Simulation summary

Calculations on RuRhGa2 in P4/mmm with r²SCAN yield a bulk modulus B of 221 GPa.
With r²SCAN, we obtain for Mg2Ni3Rh in P63/mmc a mean Bader effective charge Q_B of Mg of 1.60 e, a mean Bader effective charge Q_B of Ni of -0.62 e and a mean Bader effective charge Q_B of Rh of -1.34 e.
Calculations on Ag3F in P21/m with r²SCAN yield an absorptance averaged over the solar spectrum in the opaque limit of 41 %, a visible transmittance T_vis at a film thickness of 10 nm of 58 %, a spectral width of the indefinite-permittivity range of 0.00 eV and a mean imaginary part of the interband dielectric function from 800 to 2500 nm of 13.
Calculations on DyPdIn in No. 189 with r²SCAN yield a resistivity–mean free path product along the worst axis of 23.8 ×10⁻¹⁶ Ω m².
Calculations on La₅SbTe₅ in No. 12 with r2SCAN+rVV10 yield a resistivity–mean free path product along the worst axis of 42.0 ×10⁻¹⁶ Ω m².
Calculations on Sr₂CaPd₃Pt₆ in No. 166 with r²SCAN yield a nearest-neighbour bond length d(Pd–Pt) of 2.69 angstrom, a nearest-neighbour bond length d(Sr–Pt) of 3.12 angstrom and a nearest-neighbour bond length d(Ca–Pd) of 3.13 angstrom.
Calculations on Hf₂NbIn in No. 123 with r²SCAN yield a nearest-neighbour bond length d(Hf–Nb) of 2.94 angstrom and a nearest-neighbour bond length d(Hf–In) of 3.08 angstrom.
Calculations on Na₄Sr₃As₄ in No. 71 with r2SCAN+rVV10 yield an n-type DOS effective mass of 1.3 m₀, a N_c at 300 K of 3.7e+19 per cm³, an energy separation to the next conduction band of 1.45 eV, a m_h of 0.50 m₀, a m*_DOS,h of 0.66 m₀ and an effective DOS N_v (T = 300 K) of 1.3e+19 per cm³.
Calculations on ScSn in No. 141 with r²SCAN (remark: metallic, and in good metals electrons carry most of the heat) yield a Pugh's ratio B/G of 1.49, a longitudinal wave velocity of 4.96 km s⁻¹, a transverse sound velocity of 2.95 km s⁻¹, a Debye velocity of 3.26 km s⁻¹, a θ_Debye of 343 K and a κ_min of 0.75 W/(m·K).
Calculations on Hf₂NiGe₂ in No. 12 with r²SCAN yield a C44 of 111 GPa, a C55 of 75.3 GPa, a C66 of 91.3 GPa, a C15 of -10.6 GPa, a C25 of 18.3 GPa and a C35 of 8.7 GPa.
With r²SCAN, we obtain for Y₁₀Ge₃Bi₃ in No. 189 an abs(C_Q) for Bi of 222 MHz and a highest ν_NQR(Bi) of 36.8 MHz.
With r²SCAN, we obtain for Ca₂BeP₂ in No. 36 an energy above the convex hull of 29 meV atom⁻¹, a cohesion energy of 4.07 eV per atom and a crystallographic density D_x of 2.37 g/cm^3.
Calculations on Sc₈CoSn₂ in No. 71 with r²SCAN yield a formation energy of -0.4 eV per atom.
Calculations on Ta2V3Cr in R-3m with r²SCAN yield a G of 85.8 GPa, a modulus of elasticity of 228 GPa, a Poisson ratio (ν) of 0.33, a crystallographic density D_x of 10.7 g/cm^3, a bulk modulus B of 224 GPa and an elastic anisotropy (universal index) of 0.05.
With r2SCAN+rVV10, we obtain for La2MgAs2 in P4/mbm an interband ε_2 at 0.5 eV of 13, an interband ε_2 at 0.75 eV of 6.3, an interband ε_2 at 1 eV of 4.8, an interband ε_2 at 1.25 eV of 7.2, an interband ε_2 at 1.5 eV of 17 and an interband ε_2 at 2 eV of 18.
With r2SCAN+rVV10, we obtain for Ba₂PdCu in No. 160 a reflectance at 450 nm of 41 %, a reflectance at 550 nm of 38 %, a reflectance at 633 nm of 44 % and a reflectance at 650 nm of 44 %.